Simulation summary

We ran HSE06 hybrid DFT on the (11-20) surface of Ta2MoCrN4 (P-6m2) (slab thickness = 5.7 Å) and found that its net magnetization is 0.48 μB/atom.